Crystal & Case & Theory & Remark & Result \\
\hline
the gas-phase reaction AsH2(OEt) → AsH2 + OEt & - & ωB97M-V//PBE0-D3(BJ) & not checked against measurements & enthalpy of bond dissociation at 298 K 272.2 kJ mol⁻¹; Δ$_{r}$G (298 K, 1 bar) 219 kJ mol⁻¹; Δ$_{r}$G (500 K, 1 bar) 182 kJ mol⁻¹; Δ$_{r}$G (700 K, 1 bar) 146 kJ mol⁻¹ \\
L21 LuAu$_{2}$In & - & PBEsol + Boltzmann transport with electron-phonon scattering & the same calculation in r2SCAN missed its lab check on Hall coefficients for a constant mean free path; may not be converged; the phonons aren't converged & ordinary Hall effect (OHE) coefficient at 295 K (weak field, negative for electrons) 0.187 ×10⁻¹⁰ m³/C; phonon-limited Hall mobility μ$_{H}$ at 295 K 1.1 cm²/Vs \\
N occupying the oxygen site in amorphous 10:1:1 In-Ga-Zn oxide & O site, original bond lengths 1.86 Å (Ga) and 2.18, 2.24, 2.28 Å (In), Fermi energy at the CBM, relative to ½N$_{2}$ and ½O$_{2}$ & hybrid DFT (HSE06) & a learned potential made the glass; not checked against measurements, and a related check on crystals missed; one site in one model & energy required to form the defect in charge state +1 5.49 eV; energy required to form the defect in charge state -1 3.74 eV \\
H/Ge(001)-(2×1), H-covered everywhere but the reaction site & reaction Cl* + H* → HCl(g) (recombinative desorption) with one atom from each of two neighbouring top atoms that aren't dimerised (GeH-Cl and SnH-H), surface cell area 2.56 nm² & HSE06-D3(BJ)//r2SCAN+rVV10 with a ωB97M-V cluster correction & r2SCAN+rVV10 missed its lab check on barriers; a lower path may exist & activation energy 1.94 eV; activation energy of the reverse reaction starting from the adsorbed products 1.76 eV \\
MeOH adsorbed on amorphous SiO2 with 4.1 Si-CH3 per nm² & non-dissociative adsorption, θ = 0.69 nm⁻² & rev-vdW-DF2//r2SCAN+rVV10 & not checked against measurements; one small patch, and a learned potential made the glass & E$_{ads}$ (negative for stable adsorption) -0.41 eV \\
the reaction Nb(N(CH3)2)5(g) + 2 SiH4(g) → NbSi2(s) + 5 HCN(g) + 13/2 H2(g) + 5 CH4(g) & - & ωB97M(2) with measured sublimation enthalpies and rev-vdW-DF2's formation energy of the solid & the same calculation in ωB97M-V missed its lab check & enthalpy change of the reaction at 298 K 2.31 eV \\
Na + Cd system (two neutral atoms in free space) & energy: CM frame, scattering: classical, potential: repulsive part, state: lowest found & scalar-relativistic ωB97M-V & not checked against measurements & transport cross section at 100 eV 3.60 Å²; transport cross section at 300 eV 2.12 Å²; transport cross section at 1000 eV 1.03 Å²; transport cross section at 3000 eV 0.489 Å² \\
amorphous In-Zn oxide (In:Zn = 5:1) & In atom (bonded to 6 O; 3.60 Å from the defect) at an O vacancy (charge +2; the missing O was bonded to 3 In; nearest metals In at 2.0 Å, In at 2.3 Å, In at 2.7 Å, In at 3.2 Å and In at 3.3 Å) & LAK on r2SCAN geometries & such values missed their lab check, which had only other elements; a learned potential made the glass & QCC C_Q for In-115 202 MHz \\
transformation of HF plus Ge(OH)$_{3}$(SGeH$_{3}$) into GeF(OH)$_{3}$ plus SH(GeH$_{3}$) under aqueous conditions & 1 M undissociated species in pure water, implicit solvent only & r2SCAN-D4/SMD//B3LYP-D4 & checked against only a few measurements; the continuum hydrates HF too weakly & ΔG of reaction (25 °C) -21.0 kJ mol⁻¹ \\
Cu_5 cluster on the clean Ti-terminated TiN(111) surface & most stable configuration found, no reaction with the surface & DFT (PBEsol) & the same calculation in r2SCAN+rVV10 missed its lab check; a larger cell may hold a lower, longer shape; the program warned about an electronic state; the slab's magnetism may be an artefact & cluster binding energy per atom vs. separated adatoms on the surface (positive = bound) 0.26 eV; energy to remove one atom from the cluster as an isolated adatom 0.37 eV \\
Mo(110), with half a layer of O in threefold hollows (2×1) & Cl atom (bonded to Ti, and to Mo of the surface) of intact adsorbed TiCl4, coverage 0.89 per nm² & PBEsol ΔSCF on r2SCAN+rVV10 geometries & its lab check passed, but had no case like this; partly dissociated, with a bond stretched by over 18%; at best metastable, as a reacted form is lower & Cl 2p3/2 core-level binding energy relative to E$_{F}$ (calibrated against one experimental peak) 198.87 eV \\
atomic Si adsorbed on Si-terminated C54-TiSi2(111) precovered with 8.8 Si per nm² & 1.36 nm² surface supercell & RPBE//rev-vdW-DF2 & the same calculation in rev-vdW-DF2 missed its lab check on clean surfaces & formation energy with SiH$_{4}$(g) and H$_{2}$(g) as reference states 0.62 eV \\